Computed values

* monoclinic HfO2 [P21/c], C on O's site next to C on O's site, charge -1, spin 1/2, on the O site with 4 Hf at a mean 2.20 Å and the O site with 3 Hf at a mean 2.08 Å, about C1 symmetry, nucleus: Hf with 6 O at 2.07 to 2.27 Å and 1 C at 2.35 Å, 3.7 Å from the atom with the most spin: DD-PBE0 on HSE06 geometries (remark: hardly checked against measurements for such a metal; the orbital term is left out, and may be large; the isotropic part lacks core polarization) isotropic hyperfine coupling constant of ¹⁷⁷Hf 21.1 MHz, axial hyperfine constant b of hafnium-177 with A∥ = a + 2b 4.27 MHz